Crystal  Space group  System  Functional  Remark  Planar fault energy [mJ/m²]
Ge  Fd-3m, cubic  intrinsic stacking fault on (111), normal strain of −3% across the plane (negative = compressive), σ⊥ held at the resulting value and its work included  r²SCAN  not checked against measurements  102